We ran DFT (r2SCAN) on Na2CdPb [F-43m] and found that its mass per unit volume is 6.07 g/cm³, its signed distance to the hull of all other phases (positive above) is 7 meV atom⁻¹, its cohesive energy of the solid is 1.74 eV per atom and its total DOS at the Fermi energy is 0.10 per eV per atom.

When Ir2 Ni1 Os2 Ru3 [Cmmm] is calculated with DFT (PBE), the shear modulus is 195 GPa and the Young's modulus is 487 GPa.

When Co1 Li3 Ni1 O5 [P1̄] is calculated with r2SCAN+U, the E_f is -1.60 eV per atom.

When Li1 O2 Sc1 [I4₁/amd] (ion: Li, by: vacancy, directions: 1) is calculated with r2SCAN (on a learned potential's structures, which DFT didn't relax again where its forces were small, with any size correction from that potential's own relaxations), the Em(V_Li) is 0.78 eV.

We ran r2SCANh on BaYCuS3 [Cmcm] and found that its theoretical smallest direct gap is 2.26 eV, its mass per unit volume is 4.62 g/cm³ and its signed distance to the hull of all other phases (positive above) is -58 meV atom⁻¹.

We ran r2SCAN+rVV10 on Al2 Mg2 S3 Te2 [C2] and found that its E_f is -1.11 eV per atom.

When TaMoN2 [P-6m2] is calculated with DFT (r2SCAN), the mean atomic volume is 10.4 Å³/atom.

We ran DFT (r2SCAN) on o-P₂O₅ and found that its E_f is -2.11 eV per atom. Experimentally, it has a formation enthalpy of -3096 kJ/mol for P4O10 (orthorhombic, 298 K).

We ran hybrid DFT (HSE06) on Mn2 S1 Se1 [Pmc2₁] and found that its theoretical smallest direct gap is 3.63 eV.

We ran DFT (r2SCAN) on Pb1 Rh1 Zn1 [Pnma] and found that its mean atomic volume is 17.9 Å³/atom.

We ran DD-r2SCANH with spin-orbit coupling on MgIn2Se4 [R-3m] and found that its theoretical band gap is 1.59 eV.

When EuB2O3F2 [P21/c] is calculated with r2SCAN+U, with Eu²⁺ and U = 5 eV, the r2SCAN+U band gap including 4f electrons is 4.81 eV.

We ran DFT (r2SCAN) on Ba1 Bi3 O4 Te2 [Amm2] and found that its mean atomic volume is 22.9 Å³/atom.

We ran DFT (LDA) on anti-bixbyite Be₃P₂ (compare: elements) and found that its theoretical Eg (LDA) is 0.67 eV.

When Cs3 Fe4 O16 P4 [Pm] is calculated with DFT (r2SCAN), the mass per unit volume is 3.49 g/cm³, the signed distance to the hull of all other phases (positive above) is 25 meV atom⁻¹, the cohesive energy of the solid is 5.11 eV per atom and the total DOS at the Fermi energy is 0.45 per eV per atom.

We ran DFT (r2SCAN) on Li2BO2F [Pmc21] and found that its E_f is -2.74 eV per atom.

When Cs1 Fe1 I4 [I4̄] is calculated with r2SCAN+U+rVV10, the magnetic moment per atom is 0.00 μB per atom.

We ran DFT (r2SCAN) on LaO2 [C2/m] and found that its E_f is -3.01 eV per atom.

When Bi1 O4 Os1 [P2/c] is calculated with DFT (r2SCAN), the theoretical smallest direct gap is 1.02 eV.

When B2 O5 Sr1 Zn1 [C2] is calculated with DFT (PBE), the E_f is -2.40 eV per atom.

When LiNiVO4 [Imma] (element: Li) is calculated with the removal of an element (r2SCAN+U, with a rival that only a learned potential relaxed), in part estimated by learned potentials, the E_hull of the fully Li-depleted phase (that phase excluded from the hull) is 115 meV atom⁻¹ and the energy above hull (E_hull) of the Li-free host framework is 115 meV atom⁻¹.

We ran DFT (r2SCAN) on CaO2 [Cmce] and found that its magnetic moment per atom is 0.00 μB per atom.

We ran r2SCAN+rVV10 on Cl1 I1 Zr1 [P2₁/m] and found that its mass per unit volume is 5.18 g/cm³ and its cohesive energy of the solid is 4.38 eV per atom.

We ran DFT (r2SCAN) on NiIr4 [I4/m] and found that its E_f is 0.01 eV per atom.